At the LDA level, indium substituting for silicon (InSi) (site 1 of 2) in ZnMgSi2O6 in R3, #146 (1 of 8 replaced) (remark: doubtful) shows a substitution energy of 6.66 eV.
According to LAK, Si substituting for Ge in simple cubic Ge in Pm-3m (1 in 32) (remark: doubtful: it includes the strain energy of another functional's geometry) has a substitution energy of 0.77 eV.
According to r2SCAN, antimony substituting for germanium (SbGe) (site 1 of 2) in Si3CGe2 in P3m1, #156 (1 of 8 replaced) (remark: doubtful: it includes the strain energy of another functional's geometry) has a substitution energy of 1.21 eV.
According to PBE, chlorine substituting for oxygen (ClO) (2-fold site) in Al2H3P3O9 in P63/m, #176 (1 of 18 replaced) has a substitution energy of 4.52 eV.
At the PBEsol level, Sb substituting for Si (site 4 of 5) in Ge7Si5 in P3m1 (1 in 15) shows a substitution energy of 0.78 eV.
According to MACE-MPA-0 (machine-learned potential), V substituting for Ti (3-fold site) in Ti3AlC2 in P63/mmc (1 in 24) has a substitution energy of 0.51 eV.
At the PBEsol level, aluminum substituting for arsenic (AlAs) in NbSiAs in P4/nmm, #129 (1 of 8 replaced) shows a substitution energy of 0.86 eV.
According to PBEsol, Ta substituting for Zr in Sr2ZrTiO6 in I4/m (1 in 4) has a substitution energy of 1.47 eV.
At the PET-OMat-S (machine-learned potential) level, phosphorus substituting for sulfur (PS) in Zn6SSe5 in P3m1, #156 (1 of 4 replaced) shows a substitution energy of 1.48 eV.
According to PBEsol, silicon substituting for gallium (SiGa) in AlGaIn2Sb4 in R3m, #160 (1 of 4 replaced) has a substitution energy of 1.12 eV.
According to SevenNet-0 (machine-learned potential), bromine substituting for selenium (BrSe) (next to 3 Bi) in a sheet of Bi3SbSe3Te3 (1 of 6 replaced) has a substitution energy of -0.54 eV.
According to AM05, bromine substituting for tellurium (BrTe) (next to 3 Ag and 1 As) in CuAgAs2Te2 in Pmn21, #31 (1 of 8 replaced) (remark: doubtful: it includes the strain energy of another functional's geometry) has a substitution energy of -0.37 eV.
According to PET-OMat-S (machine-learned potential), tin substituting for indium (SnIn) in Al3InPAs3 in Cm, #8 (1 of 4 replaced) has a substitution energy of 0.66 eV.
According to LDA, tellurium substituting for phosphorus (TeP) in Zn3AgTiP4 in P-43m, #215 (1 of 16 replaced) (remark: doubtful: it includes the strain energy of another functional's geometry) has a substitution energy of -0.81 eV.
At the PET-OMat-S (machine-learned potential) level, hafnium substituting for yttrium (HfY) (20-fold site) in Co4YB in P6/mmm, #191 (1 of 6 replaced) shows a substitution energy of -0.16 eV.
According to PBE, niobium substituting for platinum (NbPt) (next to 6 Te) in PtSeTe in P-3m1, #164 (1 of 8 replaced) has a substitution energy of 0.38 eV.
At the LDA level, tin substituting for germanium (SnGe) (site 5 of 5) in Ge5Si7 in R3, #146 (1 of 10 replaced) (remark: doubtful: it includes the strain energy of another functional's geometry) shows a substitution energy of 0.39 eV.
At the PBEsol level, indium substituting for tin (InSn) in SnGeO4 in Pmn21, #31 (1 of 4 replaced) shows a substitution energy of 2.28 eV.
At the PBE level, oxygen substituting for nitrogen (ON) (next to 3 Nb and 3 Ta) in NbTa2N3 in P-6m2, #187 (1 of 12 replaced) shows a substitution energy of -0.64 eV.
According to PBEsol, molybdenum substituting for niobium (MoNb) (site 1 of 3) in Nb4As3P in C2, #5 (1 of 16 replaced) has a substitution energy of 0.96 eV.
At the PBEsol level, Cu substituting for Ni in CoNiSi4 in P4/mmm (1 in 4) (remark: doubtful: it includes the strain energy of another functional's geometry) shows a substitution energy of 1.76 eV.
According to r2SCAN, Ce substituting for Si (site 5 of 5) in HfSi5N8 in Pm (1 in 15) (remark: doubtful: it includes the strain energy of another functional's geometry) has a substitution energy of 1.93 eV.
According to MACE-MPA-0 (machine-learned potential), C substituting for N in NaNO2 in Imm2 (1 in 8) has a substitution energy of -1.69 eV.
At the r2SCAN level, arsenic substituting for selenium (AsSe) (site 1 of 2) in Pt2SSe2Te in Pm, #6 (1 of 8 replaced) (remark: doubtful: it includes the strain energy of another functional's geometry) shows a substitution energy of 0.22 eV.
At the r2SCAN+D3(BJ) level, Br substituting for Te (site 3 of 8) in ZrMo3Te8 in Pm (1 in 16) shows a substitution energy of -0.59 eV.
At the LDA level, tin substituting for gallium (SnGa) (site 2 of 4) in Ga4TeSe3 in P3m1, #156 (1 of 16 replaced) (remark: doubtful: it includes the strain energy of another functional's geometry) shows a substitution energy of 1.36 eV.
According to SevenNet-0 (machine-learned potential), nitrogen substituting for oxygen (NO) (site 6 of 6) in Ti2ZrPb3O9 in P4mm, #99 (1 of 18 replaced) has a substitution energy of 4.26 eV.
According to SevenNet-0 (machine-learned potential), carbon substituting for nitrogen (CN) in TaHfN2 in P-6m2, #187 (1 of 18 replaced) has a substitution energy of 1.28 eV.
At the PBE level, nitrogen substituting for germanium (NGe) in SiGe in Imm2, #44 (doped at 1 in 16, biaxially strained by -1% in the (001) plane (tetragonal {100})) shows a substitution energy of 0.55 eV.
According to PBEsol, mercury substituting for indium (HgIn) (site 4 of 4) in GaIn2P2As in P3m1, #156 (1 of 12 replaced) (remark: doubtful) has a substitution energy of 1.22 eV.
According to MACE-MPA-0 (machine-learned potential), As substituting for C in Ge7C in P-43m (1 in 4) has a substitution energy of -2.10 eV.
According to PBEsol, Bi substituting for Si (next to 4 C) in Si3C2Ge in I-4m2 (1 in 15) (remark: doubtful: it includes the strain energy of another functional's geometry) has a substitution energy of 3.72 eV.